{"formula": "amorphous indium-zinc oxide (1:1 In:Zn)", "case": "O atom (bonded to 2 In and 1 Zn; 2.74 Å from the defect) at an O vacancy holding two H (charge 0; as two H on metals; the missing O was bonded to 4 In; nearest metals In at 2.1 Å, In at 2.1 Å, In at 2.3 Å, In at 2.5 Å and In at 3.5 Å)", "xc": "LAK on r²SCAN geometries", "remark": "such values missed their lab check; a learned potential made the glass; includes a lasting rearrangement of the glass", "¹⁷O QCC (C_Q) [MHz]": 4.95}
{"formula": "180° wall between polar domains on the (11-20) plane of wurtzite BN", "case": "the armchair inversion boundary, at -2% biaxial strain across the polar axis", "xc": "r²SCAN+rVV10", "remark": "not checked against measurements", "domain-wall energy [mJ/m²]": 1039.4, "activation energy per unit area for moving the entire domain wall one step [mJ/m²]": 1001.8, "critical electric field for barrier-free rigid-wall translation at 0 K [MV/cm]": 68, "polarization change across the domain wall [μC/cm2]": 440.2}
{"formula": "Si2ON2", "sg": "Cmc21", "case": "H on O's site", "xc": "HSE06 hybrid DFT", "remark": "the carriers may be the host's own; a charge may not be stable; a further charge may be stable; this method missed its lab check", "lowest thermodynamically stable charge state [e]": -1}
{"formula": "SiH3 adsorbed on amorphous SiO2 with 4.1 OH per nm²", "case": "coverage 0.69 per nm², intact", "xc": "HSE06-D3//r²SCAN+rVV10", "remark": "the same calculation in r2SCAN+rVV10 missed its lab check; one small patch, and a learned potential made the glass; the surface is metastable, as it has a lower form", "adsorption energy, negative when adsorption is favourable [eV]": -0.43}